Computed values

free pair of neutral boron and xenon atoms, lowest potential curve found, separated-atom asymptote set to zero | scalar-relativistic LDA (remark: not checked against measurements) | two-body interaction energy at 0.15 Å separation: 8889.5 eV | two-body interaction energy at 0.2 Å separation: 5192.1 eV | two-body interaction energy at 0.25 Å separation: 3239.9 eV | two-body interaction energy at 0.3 Å separation: 2137.6 eV | two-body interaction energy at 0.35 Å separation: 1488.5 eV | two-body interaction energy at 0.4 Å separation: 1081.3 eV
adsorbate-free Cu(111), I atom (bonded to 4 F, and to Cu of the surface) of intact adsorbed IF5, coverage = 1.14/nm2 | PBEsol ΔSCF on r2SCAN+rVV10 geometries (remark: its lab check passed, but had no case like this; partly dissociated, with a bond stretched by over 18%) | iodine 3d5/2 electron binding energy below the Fermi level after calibration against a single experimental peak: 622.23 eV
the reaction Al(Me-amd)(CH3)2* → Al(Me-amd)(CH3)* + CH3* on Ni(111), Me-amd: N,N'-dimethylacetamidinate | rev-vdW-DF2 (remark: this method puts whole depositions too far uphill) | reaction energy with each species adsorbed separately: -0.52 eV
amorphous Si₃N₄ with surface densities of 4.3 NH₂ and 4.3 NH per nm², reaction WF6 → WF5* + F* at a full inhibitor layer of acetylacetone (enol) (bound by Hacac + NH2* → C5H7O2* + NH3; 3.4 per nm²), less one molecule per cell,, supercell area of 1.16 nm² | optB88-vdW//r2SCAN+rVV10 (remark: not checked against measurements; a product has no bond to the surface, and might desorb; a surface atom is drawn up, over an unknown barrier; its edge-sharing tetrahedra may be unusually reactive; one patch of a glass that a learned potential made; the slab has a lower form) | ΔE, separated reactants → adsorbed products: -1.31 eV
O interstitial in amorphous In-Ga-Zn-O (In:Ga:Zn = 2:1:3), at a site where it rests at charge 0 as a peroxide ion, with O bonded to Ga at 1.91 Å, In at 2.38 Å, and O bonded to Zn at 2.01 Å, Zn at 2.02 Å, Zn at 2.15 Å | HISS (remark: a learned potential made the glass; not checked against measurements, and a related check on crystals missed; a single hole may be bound too weakly; one site in one model; includes a lasting rearrangement of the glass) | (0/-) defect level below the bottom of the conduction band: 0.31 eV | (-/2-) defect level below the bottom of the conduction band: 2.07 eV | (0/-) defect level above the top of the valence band: 2.69 eV | (-/2-) defect level above the top of the valence band: 0.93 eV
D024 HfPt₃ (P6₃/mmc), geometry optimized at the r²SCAN level | r2SCAN + spin-orbit coupling + Boltzmann transport with a constant mean free path (remark: the same calculation in r2SCAN missed its lab check) | Hall carrier density at 295 K from the absolute value of the average Hall coefficient: 0.519 ×10²² cm⁻³ | carrier Hall mobility normalised to a mean free path of 1 nm at 295 K: 1.41 cm²/Vs
bare (001) surface of C54-TiSi₂, C atom (bonded to 3 H and C) of intact adsorbed EtSH, coverage = 0.64/nm2 | PBEsol ΔSCF on r2SCAN+rVV10 geometries (remark: not checked against measurements; the thin slab distorts; the surface is metastable, as it has a lower form; the hole is probably overscreened in this small cell; a charge-transfer final state, so the main line may lie higher) | core-level C 1s binding-energy shift (relative to C bonded to 3 H and C in gaseous EtSH, after adding the adsorbate-free surface's work function): -0.91 eV
gaseous CuCp, name: (cyclopentadienyl)copper | ωB97M-V//ωB97X-D3(BJ) | C 2p character of the orbital vacated on vertical ionization: 79 % | Cu 3d character of the orbital vacated on vertical ionization: 19 % | √⟨r²⟩ of the orbital emptied upon vertical ionization: 1.8 Å
monoclinic InGaZnO₄ (P2/m), substitutional silver on the gallium site, row-ordered Ga/Zn, charge state -1, S = 1/2, approximate Cs symmetry | PBEsol on HSE06 geometries | sum of Ag atomic spin populations: 0.41 electrons | sum of Ga atomic spin populations: 0.00 electrons | sum of In atomic spin populations: 0.00 electrons | sum of O atomic spin populations: 0.57 electrons | sum of Zn atomic spin populations: 0.01 electrons
gaseous CHFClI, name: chlorofluoroiodomethane | r2SCAN-D4//ωB97X-D3(BJ) (remark: this method's mean absolute error is over its lab check's limit) | vertical ionization energy: 9.79 eV
Pt_4 cluster on the clean m-HfO₂(1̄11) surface, lowest-energy isomer identified, without surface reaction | rev-vdW-DF2 (remark: the same calculation in r2SCAN+rVV10 missed its lab check; the program warned about an electronic state) | binding energy per atom relative to free atoms (positive = bound): 4.28 eV
a-Al₂O₃ with a surface OH coverage of 7.2 per nm², reaction O-H* + MoO2Br2 → O-MoO2Br* + HBr at a full inhibitor layer of bis(dimethylamino)dimethylsilane (bound by SiMe2(NMe2)2 + H* → SiC4H12N* + C2H7N; 1.8 per nm²), supercell area of 1.11 nm² | rev-vdW-DF2//r2SCAN+rVV10 (remark: not checked against measurements; one patch of a glass that a learned potential made; the slab has a lower form) | energy of the separated products relative to the separated reactants: -0.05 eV
amorphous InGaO_x (In/Ga = 1/1), O atom (neighbours Ga at 2.01 Å (which has 5 O), In at 2.19 Å (5 O), In at 2.21 Å (6 O), Ga at 2.31 Å (4 O); 2.3 Å from the defect) at an O vacancy holding one H (charge +1; as H on metal; the missing O was bonded to 3 In and 1 Ga; nearest metals Ga at 1.8 Å, In at 2.3 Å, In at 2.4 Å, Ga at 3.2 Å and In at 3.3 Å) | HSE06 ΔSCF on r2SCAN geometries (remark: not checked against measurements; a learned potential made the glass; without the cell's charged background, about 0.2 eV higher per unit of positive charge) | O 1s XPS binding energy shift vs. the mean over O atoms in the defect-free film: -0.13 eV
[CrOF₄(OH)]⁻ + HF = [CrOF₅]⁻ + H₂O (aqueous) | PBE0-D3(BJ)/SMD//B3LYP-D4 with no outer waters (remark: not checked against measurements, and ωB97M-V/SMD's mean absolute error on binding constants is 8.1 log units) | log K at 25 °C: -2.5
non-polar Pbcn phase of HfO₂ with 6.25% of the cations replaced by Sc and 6.25% by Ta, relaxed lattice parameters and positions (zero stress), one Hf₂₈Sc₂Ta₂O₆₄ SQS, no configurational averaging | r2SCAN+rVV10 | V per cation: 36.23 Å³
SiN(CH₃)₂ adsorbed on Ni-terminated δ-Ni₂Si(100) (axes b < a < c) | RPBE//rev-vdW-DF2 (remark: the same calculation in rev-vdW-DF2 missed its lab check) | formation energy relative to CH₄(g), NH₃(g), SiH₄(g) and H₂(g): 1.40 eV
wurtzite GaN (P63mc), vacancy of Ga next to a vacancy of N, net spin 1 μB at charge +1 and 0 μB at charge 0 | HSE (remark: the carrier changes its orbital on the way; such barriers missed their lab check, and real ones can be far lower) | classical thermal barrier for electron capture from the 1D configuration-coordinate model, starting charge state +1: 0.68 eV | non-radiative electron-capture barrier by Marcus theory, starting from charge state +1: 0.79 eV | Marcus hole-capture barrier, q = 0: 0.16 eV
reaction 2 RuCl4(g) + 17/3 SiH3N(CH3)2(g) → Ru2Si3(s) + 8/3 SiHCl3(g) + 17/3 CH3NCH2(g) + 10 H2(g) | ωB97M(2) with measured sublimation enthalpies and rev-vdW-DF2's formation energy of the solid (remark: the same calculation in ωB97M-V missed its lab check) | enthalpy of reaction at 298 K: -7.16 eV
WC-type NbN (P-6m2), r2SCAN structure | GGA-PBEsol | areal ballistic conductance for transport normal to the (0001) plane: 0.0985 ×10¹⁵ S/m² | areal ballistic conductance for transport normal to the (101̄0) plane: 0.132 ×10¹⁵ S/m² | areal ballistic conductance for transport normal to the (112̄0) plane: 0.132 ×10¹⁵ S/m² | areal ballistic conductance for transport normal to the (101̄1) plane: 0.123 ×10¹⁵ S/m²
polar orthorhombic (Pca21) ZrO₂ with Mg on 3.12% of the cation sites and compensating vacancies on 1.56% of the O sites, film orientation (001), biaxial strain -1%, one Zr₃₁MgO₆₃ SQS, switching path: uniform, via tetragonal | GGA-PBEsol (remark: the same calculation in r2SCAN+rVV10 missed its lab check; real films switch at far lower fields) | forward intrinsic coercive field (maximum-slope estimate from the switching path): 8.5 MV/cm | Ec (intrinsic, max. path slope, backward): 6.9 MV/cm
the aqueous cleavage of the Si-H bond of SiF3-H by water, 3 further explicit waters, in pure water, associative path | ωB97M-V/C-PCM//B3LYP-D4 (remark: this method missed its lab check) | ΔG(separated reactants → reactant complex) at 25 °C: 29.1 kJ mol⁻¹ | ΔG of the first intermediate (adduct) vs. separated reactants at 25 °C: 13.4 kJ mol⁻¹ | free energy of intermediate 2 (an adduct) with respect to the isolated reactants at 25 °C: 23.4 kJ mol⁻¹ | Gibbs energy of the third transition state relative to the separated reactants (Si-H breaks and 2 H transfers, 25 °C): 70.5 kJ/mol | G(product complex) − G(separated reactants) at 25 °C: -60.2 kJ mol⁻¹
bare Ir(111), Si atom (bonded to 4 Cl, and to Ir of the surface) of intact adsorbed SiCl4, coverage 0.98 per nm² | r2SCAN ΔSCF on r2SCAN+rVV10 geometries (remark: not checked against measurements; at best metastable, as a reacted form is lower) | ΔBE(Si 2p3/2) vs. Si bonded to 4 Cl in gas-phase SiCl₄, after adding the work function Φ of the adsorbate-free surface: -3.16 eV | Si 2p3/2 BE shift due to initial-state effects, relative to Si with bonds to 4 Cl in SiCl₄ vapor, with the adsorbate-free surface's WF added: -0.07 eV | core-hole relaxation component of the silicon 2p3/2 binding energy shift relative to Si bonded to 4 Cl in an isolated SiCl₄ molecule, vacuum-aligned by adding the work function of the adsorbate-free slab: -3.09 eV
α-quartz SiO₂, complex of an interstitial fluorine atom and substitutional phosphorus on the silicon site, charge +1, spin 1/2, about C1 symmetry, nucleus: O with 2 Si at 1.63 to 1.65 Å, 2.18 Å from the atom with the most spin | HSE (remark: HSE06, which gave the structure, may spread the hole too far) | atomic p spin population ρp (PAW sphere): 0.160 electrons
the gas-phase dissociative ionization e⁻ + MoCpCl(CO)3 → MoCpCl(CO)2⁺ + CO + 2 e⁻ | PBE0-D3(BJ)//ωB97X-D3(BJ) (remark: not checked against measurements) | minimum energy thermochemically required for the reaction at 0 K: 8.49 eV
F-covered Mo(110) at a coverage of 7.2 F atoms/nm², starting from the clean surface, cell area 0.84 nm² | r2SCAN+rVV10 | q_Mo from Bader analysis before modification, averaged over surface Mo that will bond to 1 added F: -0.07 e | Q_Bader (mean, after modification) of surface Mo bonded to 1 added F: 0.22 e | pre-modification average Mo–Mo back-bond distance (bonds that remain unbroken) at surface Mo sites that bind 1 added F: 2.695 Å | mean Mo–Mo back-bond length after modification, intact back bonds of surface Mo bonded to 1 added F: 2.700 Å
Hacac adsorbed on Pt(111), Hacac: acetylacetone (enol) | r2SCAN+rVV10//rev-vdW-DF2 (remark: the same calculation in rev-vdW-DF2 missed its lab check) | E_ads (negative if bound): -1.67 eV | formation energy w.r.t. CH₄(g) + H₂O(g) + H₂(g): 4.36 eV
gaseous CH3I, name: iodomethane | ωB97M-V//ωB97X-D3(BJ) | cation relaxation energy (E_relaxed − E_neutral geometry): -0.02 eV
three-layer MoSe₂/WSe₂/WSe₂ vdW heterostack with MoSe₂ at the bottom and stacking order AbA-CaC-AcA, anion positions in capital letters, lowest plane first, strained to remove the lattice mismatch | LDA (remark: not checked against measurements) | in-plane lattice constant: 3.250 Å | electrostatic potential step Δφ across the slab (vacuum above minus below): 112.6 mV | out-of-plane polarization P_2D (positive upward): 0.997 pC/m
Al2O3 on Ge(001), O atom (bonded to 1 Ge at 1.85 Å and 2 Al at 1.89 to 1.90 Å; 1.3 Å into the amorphous Al2O3 from the interface) in a stack | PBEsol ΔSCF on HSE06 geometries (remark: atoms' shifts narrowly missed their lab check; one small model of the interface) | O 1s binding energy shift relative to the average inside the amorphous Al₂O₃: -0.33 eV | O 1s binding-energy shift in the initial-state approximation, referenced to the mean line inside the amorphous Al₂O₃ layer: 0.71 eV | total minus initial-state O 1s core-level shift (both relative to the mean line inside the amorphous Al₂O₃): -1.04 eV
zincblende GaAs (F4̄3m), complex of an interstitial hydrogen atom and a missing gallium atom, charge -1, spin 1/2, about Cs symmetry, nucleus: As with 3 Ga at 2.43 to 2.46 Å, with the most spin, mean of 2 alike | HSE (remark: probably depends on the cell's size) | ⁷⁵As nuclear quadrupole coupling constant: 44.3 MHz | EFG asymmetry parameter η: 0.53 | N↑ − N↓ in the atom's Voronoi cell: 0.252 electrons | Ns↑ − Ns↓ in the atom's PAW sphere: 0.017 electrons | atomic p spin population ρp (PAW sphere): 0.132 electrons
gas-phase dissociative ionization e⁻ + CoMe → Co + CH3⁺ + 2 e⁻ | PBE0-D3(BJ)//ωB97X-D3(BJ) (remark: not checked against measurements; the double hybrid and the other functionals disagree) | minimum energy thermochemically required for the reaction at 0 K: 12.34 eV
gas-phase ion-pair formation e⁻ + Sn(OtBu)4 → Sn(OtBu)3⁻ + OtBu⁺ (rearranged) + e⁻ | PBE0-D3(BJ)//ωB97X-D3(BJ) (remark: not checked against measurements) | minimum energy thermochemically required for the reaction at 0 K: 6.21 eV